DFT results

Q: What does DFT (r2SCAN) give for CeNi5In [P6_3/mmc, #194]?
A: The magnetic moment is 0.10 μB per atom.

Q: What does hybrid DFT (HSE06) give for Mn2ZrWO8 [Cmmm]?
A: The max. abs. magnetic moment per Mn atom (within atomic spheres) is 3.36 μ_B.

Q: What does DFT (r2SCAN) give for CoBe [Pm-3m]?
A: The J_s is 0.31 T and the P(E_F) is -64 %.

Q: What does hybrid DFT (HSE06) give for CoMn2S4 [Imma]?
A: The theoretical electronic band gap is 0.17 eV.

Task: estimate the r2SCAN+rVV10 result for CsRbGeOS2 [C2/m, #12].
Answer: enthalpy of formation -1.43 eV atom⁻¹

Q: What does DFT (r2SCAN) give for CoSbP [P2_1/c, #14]?
A: The ΔE_hull is 34 meV/atom, the E_coh per atom is 3.87 eV atom⁻¹, the calculated density is 7.20 g/cm³ and the DFT+SOC formation energy is -0.312 eV atom⁻¹.

Q: What does DFT (r2SCAN) give for CoIr [C2/m, #12]?
A: The density of states at the Fermi level with spin-orbit coupling is 1.03 per eV per atom and the E_coh (SOC) is 5.46 eV atom⁻¹.

Task: estimate the r2SCAN+rVV10 result for Ba2Sn2Sb2P [C2/m, #12].
Answer: optical absorption per unit volume of a small spherical particle in water between 400 and 700 nm 10 μm²/μm³ and optical absorption per unit volume of a small spherical particle in water between 700 and 1350 nm 4.3 μm²/μm³